DFT results

At the ωB97M-V/SMD//B3LYP-D4 level, the second intermediate in the aqueous cleavage of the Si-Ge bond of Si(GeH3)3-GeH3 (a cluster model of SiGe) by NH2O⁻ (3 further explicit waters, etchant at 1 mol/L, associative path; at this point: with the bond broken and a new group on the center) shows an intrinsic atomic orbital charge on the central Si of 0.57 e, an intrinsic atomic orbital charge on the leaving Ge of -0.41 e and a Si-O Wiberg bond order (new bond) of 0.69.

According to rev-vdW-DF2, the surface reaction CH3C(O)CHC(CH2)O_ads → CH3CCHC(CH2)O_ads + O_ads on NiSi(010) terminated by both Ni and Si atoms (axis convention b < a < c) (remark: this method missed its lab check) has an activation barrier from the adsorbed reactant of 1.31 eV.

At the PBEsol level, Ru substituting for Si at the coincidence interface of C54 TiSi2(001) with Si-terminated 3C-SiC(111) (one solute atom per 0.59 nm², matched at 3:7 surface cells, rotated by 10.7°, SiC strained by 1.6% and 1%, with a the shortest axis and c the longest) (remark: the same calculation in r2SCAN missed its lab check; an idealized interface, with no sites tried inside the SiC; may depend strongly on the coverage; includes a transfer of charge that parted faces wouldn't have) shows a Rice-Wang change in the work of separation per solute atom (negative if embrittling) (solute on the SiC fracture surface) of 2.85 eV.

According to ωB97M-V/SMD//B3LYP-D4, the second intermediate in the aqueous cleavage of the Si-O bond of Si(OH)3-OSn(OH)3 (a cluster model of a silicate of Sn) by HF (3 further explicit waters, etchant at 1 mol/L, associative path; at this point: adduct) has a Si-O Wiberg bond order (bond to the leaving group) of 0.46, an intrinsic atomic orbital charge on the central Si of 1.93 e, an intrinsic atomic orbital charge on the leaving O of -0.85 e and a Si-F Wiberg bond order (new bond) of 0.51.

According to optB88-vdW on rev-vdW-DF2 geometries, an ordered monolayer of the amine C8H19N (R-NH2 → RNH2*, R = octyl) on bare AlN(10-10) (remark: this kind of calculation missed its lab check; at one density or more, protons moved, so the layer isn't quite the equation's product) has a packing density with the lowest energy per molecule (out of 2.59, 3.24 and 4.32) of 3.24 molecules/nm².

At the r2SCAN level, an In atom (bonded to 6 O at 2.12 to 2.31 Å) in amorphous In-Ga-Zn oxide (In:Ga:Zn = 2:1:3) (defect-free, quenched sample 4) (remark: such values missed their lab check, which had only other elements; a learned potential made the glass; the sign means little, as η is near 1) shows a quadrupole coupling C_Q of ¹¹⁵In of 167 MHz and a field-gradient asymmetry η of 0.91.

At the r2SCAN+rVV10//rev-vdW-DF2 level, the reaction Cu(hfac)(vtms)(g) + 21/8 O3(g) → Cu(s) + vtms(g) + 5/4 CF4(g) + 7/8 CO2(g) + 23/8 CO(g) + 21/8 O2(g) + HF(g) (hfac: hexafluoroacetylacetonate, vtms: vinyltrimethylsilane, SiC5H12) (remark: this method missed its lab check, putting depositions too far uphill) shows an electronic reaction energy of -7.80 eV, a reaction free energy with each gas at 1 bar (200 °C) of -12.54 eV, a reaction free energy with each gas at 1 bar (300 °C) of -13.47 eV and a reaction free energy with each gas at 1 bar (400 °C) of -14.38 eV.

At the r2SCAN-D4//ωB97X-D3(BJ) level, the gas-phase dissociative electron attachment e⁻ + Hf(vinyl)(NMe2)3 → Hf(vinyl)(NMe2)2⁻ + NMe2 (remark: not checked against measurements) shows a thermochemical threshold energy at 0 K of 3.82 eV.

According to DD-RSH-CAM, a K_{i} center in cubic strontium titanium oxide (Pm-3m, No. 221) (remark: a lower state may be missing; this method missed its lab check) has a transition level above valence band (+1/0) of 3.78 eV and a transition level below conduction band (+1/0) of 0.49 eV.

According to RPBE on r2SCAN geometries, solute Mn atoms in zirconium disilicide (ZrSi2) (Cmcm, No. 63) (chemical-potential range limited by precipitation of the pure elements or by vacancies forming spontaneously, without other compounds as competing phases) (remark: not checked against measurements) has an equilibrium activation energy of diffusion as an interstitial, from its most stable site (Zr-rich) of 3.65 eV and an equilibrium activation energy of diffusion as an interstitial, from its most stable site (Si-rich) of 3.65 eV.

At the DD-RSH-CAM level, a Ba_{Zn} center in MgZn7Se8 (F-43m, No. 216) (ordered compound, not a random alloy, Wyckoff site 4b, 4 × Se at d_avg = 2.47 Å) (remark: a charge may not be stable) shows a highest stable charge of 2 e.

According to rev-vdW-DF2//r2SCAN+rVV10, the reaction Ni(Me2amd)* + F* + H(Me2amd)(g) → Ni(Me2amd)2* + HF(g) (Me2amd = N,N'-dimethylacetamidinate) at a top Ni atom (originally bonded to 5 F) on (110) NiF2 (cell area 1.20 nm²) (remark: not checked against measurements; crowded by its periodic images; its electronic state is in doubt) has a reaction energy of the ligand's uptake of 0.93 eV.

At the r2SCAN+rVV10 level, the etch step (*Ge)GeHF2 + HF(g) + H2O(g) → *GeH + GeHF3(g) + H2O(g) (HF breaking the last Ge-Ge back bond, with H2O as the proton's relay) on H-covered Ge(111) with one adatom bound to each topmost Ge (in-plane cell area of 1.25 nm²) (remark: its k-points omit Γ, so the gap may be too wide) shows a lowest unoccupied level of the slab (after the step, with any gaseous product gone, relative to vacuum) of -3.20 eV.

According to r2SCAN, an O atom (bonded to 4 In; 2.98 Å from the defect) at an O vacancy with one H 2.1 Å away (charge -1; as H on metal; the missing O was bonded to 3 In and 1 Zn; the metals nearest to the vacant site are In at 1.6 Å, In at 1.8 Å, Zn at 2.4 Å, In at 2.8 Å and In at 3.5 Å) in amorphous In-Ga-Zn-O (In:Ga:Zn = 10:1:1) (remark: not checked against measurements; a learned potential made the glass; it may ionize in a larger cell; metals trap two of the electrons, and in HSE06 such forms are almost never as stable as charge +1; without the cell's charged background, about 0.2 eV higher per unit of positive charge; with the core hole its sign may differ) has an initial-state O 1s binding-energy shift (relative to its element's mean in the defect-free film) of 0.15 eV and an initial-state O 1s binding-energy shift (relative to the same atom without the defect) of 0.10 eV.

At the r2SCAN on r2SCAN+rVV10 geometries level, the reaction B-N + HCl → B-Cl + H-N of one molecule with one B-N bond in amorphous sp²-bonded BN (at one 1.44 Å bond picked for a low transition state, with the attacked B bonded to 3 N, and the leaving N to 3 B at angles of 106° and 112° to the bond) (remark: not checked against measurements; the glass is a bond-switching model) shows an energy of the molecule beside the bond before it reacts (relative to the free gas and the empty glass) of -0.22 eV.

At the rev-vdW-DF2 level, the band of the wag of NH2 bonded to Ge (mixed with the Ge-N stretch of NH2 bonded to Ge; one mode per cell) at the reacting site after the step NH3(g) → NH2* + H* (at the two atoms of one dimer (bare Ge and bare Ge)) on otherwise H-covered Si(001)-2×1 (2.4 nm² cell) (remark: not checked against measurements; the product may have lower forms) shows an infrared intensity (per cell, field normal to the surface) of 44 km/mol.